Simulation summary

C$_{2}$H$_{9}$GeNO (space group Pnma, no. 62) by r²SCAN+rVV10 -> quadrupole coupling size (Ge) 92.1 MHz, highest NQR line (Ge) 15.3 MHz, field gradient Vzz (C) 2.28 ×10²¹ V/m², field gradient's asymmetry (C) 0.05, field gradient Vzz (O) 21.1 ×10²¹ V/m², field gradient's asymmetry (O) 0.72